First-principles data

Formula  Case  Method  Remark  Result
amorphous InGaZnO4 of low density (4.75 g/cm³)  Zn atom (bonded to 4 O at 1.90 to 2.10 Å), defect-free, quenched sample 4  LAK on r2SCAN geometries  such values missed their lab check; a learned potential made the glass  ⁶⁷Zn quadrupolar coupling constant C_Q 16.3 MHz
a-In-Zn-O (cation ratio In:Zn = 1:5)  Zn atom (bonded to 4 O; 2.85 Å from the defect) at interstitial H (charge -1; as a hydroxyl; nearest metals Zn at 2.3 Å, Zn at 2.3 Å, In at 2.5 Å, Zn at 2.6 Å and Zn at 2.6 Å)  LAK on r2SCAN geometries  such values missed their lab check; a learned potential made the glass; it may ionize in a larger cell; metals trap two of the electrons, and in HSE06 such forms are almost never as stable as charge +1; includes a lasting rearrangement of the glass  ⁶⁷Zn quadrupolar coupling constant C_Q -22.5 MHz
amorphous multicomponent oxide with In, Ga and Zn cations in a mole ratio of 2:1:2  Zn atom (bonded to 4 O at 1.93 to 2.08 Å), non-defective cell, melt-quench realization 4  LAK on r2SCAN geometries  such values missed their lab check; a learned potential made the glass; the sign means little, as η is near 1  ⁶⁷Zn quadrupolar coupling constant C_Q 23.2 MHz
amorphous In-Ga-Zn oxide (In:Ga:Zn = 1:1:2)  Zn atom (bonded to 4 O; 3.93 Å from the defect) at an O vacancy (charge 0; the missing O was bonded to 2 In and 2 Zn; nearest metals Zn at 1.7 Å, In at 1.7 Å, In at 2.3 Å, Zn at 3.0 Å and Ga at 3.5 Å)  r2SCAN  such values missed their lab check; a learned potential made the glass; the structure isn't a minimum in HSE06  ⁶⁷Zn quadrupolar coupling constant C_Q -5.4 MHz; η_Q 0.89
amorphous multicomponent oxide with In, Ga and Zn cations in a mole ratio of 3:1:2  Zn atom (bonded to 4 O; 3.92 Å from the defect) at an O vacancy (charge +2; the missing O was bonded to 2 In and 2 Zn; nearest metals Zn at 2.1 Å, In at 2.4 Å, In at 2.5 Å, Zn at 2.5 Å and In at 3.2 Å)  r2SCAN  such values missed their lab check; a learned potential made the glass  ⁶⁷Zn quadrupolar coupling constant C_Q 23.6 MHz; η_Q 0.59
amorphous In-Ga-Zn oxide (In:Ga:Zn = 1:3:6)  Zn atom (bonded to 4 O; 2.96 Å from the defect) at an O vacancy (charge +2; the missing O was bonded to 1 Ga and 3 Zn; nearest metals Zn at 1.9 Å, Zn at 2.4 Å, Ga at 2.8 Å, Zn at 3.0 Å and Zn at 3.1 Å)  HSE06 on r2SCAN geometries  such values missed their lab check; a learned potential made the glass  ⁶⁷Zn quadrupolar coupling constant C_Q 33.5 MHz
amorphous multicomponent oxide with In, Ga and Zn cations in a mole ratio of 2:1:3  Zn atom (bonded to 4 O; to 5 O without the defect; 3.03 Å from the defect) at an O vacancy holding two H (charge 0; as two H on metals; the missing O was bonded to 1 In and 2 Zn; nearest metals Zn at 2.2 Å, In at 2.2 Å, Zn at 2.4 Å, In at 2.9 Å and Zn at 3.2 Å)  HSE06 on r2SCAN geometries  such values missed their lab check; a learned potential made the glass  ⁶⁷Zn quadrupolar coupling constant C_Q -14.4 MHz
amorphous multicomponent oxide with In, Ga and Zn cations in a mole ratio of 2:2:1  Zn atom (with a share of the trapped electrons; neighbours O at 1.95, 2.05 and 2.42 Å; nearest metal In at 2.73 Å; 3.73 Å from the defect) at interstitial H (charge -1; as a hydroxyl; nearest metals Ga at 2.3 Å, Ga at 2.8 Å, In at 2.9 Å, Zn at 2.9 Å and In at 3.3 Å)  r2SCAN  such values missed their lab check; a learned potential made the glass; metals trap two of the electrons, and in HSE06 such forms are almost never as stable as charge +1; includes a lasting rearrangement of the glass  ⁶⁷Zn quadrupolar coupling constant C_Q 27.6 MHz; η_Q 0.67
amorphous multicomponent oxide with In, Ga and Zn cations in a mole ratio of 4:2:3  Zn atom (bonded to 4 O; 2.01 Å from the defect) at an O vacancy holding one H (charge +1; as H on metal; the missing O was bonded to 1 In, 1 Ga and 1 Zn; nearest metals Ga at 2.0 Å, Zn at 2.0 Å, In at 2.2 Å, In at 3.2 Å and In at 3.3 Å)  r2SCAN  such values missed their lab check; a learned potential made the glass; includes a lasting rearrangement of the glass  ⁶⁷Zn quadrupolar coupling constant C_Q 36.0 MHz; η_Q 0.40
amorphous In-Zn oxide (In:Zn = 1:2)  Zn atom (bonded to 5 O; to 4 O without the defect; 3.31 Å from the defect) at an O vacancy (charge +2; the missing O was bonded to 1 In and 3 Zn; nearest metals Zn at 2.0 Å, Zn at 2.2 Å, In at 2.4 Å, Zn at 2.7 Å and Zn at 3.3 Å)  HSE06 on r2SCAN geometries  such values missed their lab check; a learned potential made the glass; includes a lasting rearrangement of the glass  ⁶⁷Zn quadrupolar coupling constant C_Q 20.1 MHz
a-Ga-Zn-O (cation ratio Ga:Zn = 1:5)  Zn atom (bonded to 4 O; 3.56 Å from the defect) at an O vacancy holding two H (charge +2; as one H on metal and a hydroxyl; the missing O was bonded to 2 Ga and 1 Zn; nearest metals Ga at 1.4 Å, Zn at 1.9 Å, Ga at 2.3 Å, Zn at 3.6 Å and Zn at 3.6 Å)  HSE06 on r2SCAN geometries  such values missed their lab check; a learned potential made the glass; includes a lasting rearrangement of the glass  ⁶⁷Zn quadrupolar coupling constant C_Q -30.2 MHz
amorphous In-Ga-Zn oxide (In:Ga:Zn = 2:1:1)  Zn atom (bonded to 4 O; 3.67 Å from the defect) at interstitial H (charge +1; as a hydroxyl; nearest metals In at 2.6 Å, In at 2.8 Å, Ga at 2.8 Å, In at 2.9 Å and Ga at 3.1 Å)  HSE06 on r2SCAN geometries  such values missed their lab check; a learned potential made the glass  ⁶⁷Zn quadrupolar coupling constant C_Q -21.0 MHz
amorphous multicomponent oxide with In, Ga and Zn cations in a mole ratio of 1:1:4  Zn atom (bonded to 4 O; 2.64 Å from the defect) at an O vacancy holding two H (charge +2; as one H on metal and a hydroxyl; the missing O was bonded to 4 Zn; nearest metals Zn at 2.0 Å, Zn at 2.3 Å, Zn at 2.3 Å, Zn at 2.3 Å and Zn at 3.5 Å)  r2SCAN  such values missed their lab check; a learned potential made the glass  ⁶⁷Zn quadrupolar coupling constant C_Q 24.9 MHz; η_Q 0.23
a-In-Zn-O (cation ratio In:Zn = 1:3)  Zn atom (bonded to 4 O; 3.86 Å from the defect) at interstitial H (charge -1; as a hydroxyl; nearest metals In at 2.3 Å, Zn at 2.4 Å, Zn at 2.6 Å, In at 2.7 Å and Zn at 2.7 Å)  r2SCAN  such values missed their lab check; a learned potential made the glass; it may ionize in a larger cell; metals trap two of the electrons, and in HSE06 such forms are almost never as stable as charge +1  ⁶⁷Zn quadrupolar coupling constant C_Q 10.7 MHz; η_Q 0.58
amorphous multicomponent oxide with In, Ga and Zn cations in a mole ratio of 5:1:6  Zn atom (neighbours O at 1.97, 1.98 and 1.98 Å; H at 1.59 Å; nearest metal Zn at 2.84 Å; 1.59 Å from the defect) at an O vacancy holding one H (charge -1; as H on metal; the missing O was bonded to 2 In and 2 Zn; nearest metals In at 1.6 Å, In at 1.9 Å, In at 2.5 Å, Zn at 2.5 Å and Zn at 2.8 Å)  LAK on r2SCAN geometries  such values missed their lab check; a learned potential made the glass; it may ionize in a larger cell; metals trap two of the electrons, and in HSE06 such forms are almost never as stable as charge +1; includes a lasting rearrangement of the glass  ⁶⁷Zn quadrupolar coupling constant C_Q 12.4 MHz; η_Q 0.07
amorphous In-Zn oxide (In:Zn = 1:1)  Zn atom (bonded to 4 O; 2.71 Å from the defect) at interstitial H (charge +1; as a hydroxyl; nearest metals Zn at 2.4 Å, In at 2.5 Å, Zn at 2.6 Å, In at 2.7 Å and Zn at 2.7 Å)  LAK on r2SCAN geometries  such values missed their lab check; a learned potential made the glass; includes a lasting rearrangement of the glass  ⁶⁷Zn quadrupolar coupling constant C_Q -17.7 MHz
a-Ga-Zn-O (cation ratio Ga:Zn = 1:2)  Zn atom (bonded to 4 O; 3.02 Å from the defect) at an O vacancy holding two H (charge 0; as two H on metals; the missing O was bonded to 2 Ga and 1 Zn; nearest metals Ga at 1.8 Å, Zn at 2.0 Å, Zn at 2.5 Å, Zn at 2.6 Å and Zn at 3.5 Å)  LAK on r2SCAN geometries  such values missed their lab check; a learned potential made the glass; includes a lasting rearrangement of the glass  ⁶⁷Zn quadrupolar coupling constant C_Q 13.3 MHz
amorphous multicomponent oxide with In, Ga and Zn cations in a mole ratio of 1:3:2  Zn atom (bonded to 4 O at 1.89 to 2.07 Å), non-defective cell, melt-quench realization 7  LAK on r2SCAN geometries  such values missed their lab check; a learned potential made the glass  ⁶⁷Zn quadrupolar coupling constant C_Q -18.5 MHz